DD-PBE0 on HSE06 geometries predicts that a vacancy–Cl defect pair (V_Al–Cl_O) in α-Al2O3 (R-3c) (charge -1, spin 1/2, about C1 symmetry, nucleus: Al with 6 O at 1.82 to 2.00 Å, 1.88 Å from the atom with the most spin) has a ²⁷Al quadrupolar coupling constant of -2.63 MHz and an atomic spin population (Voronoi partitioning) of -0.004 electrons.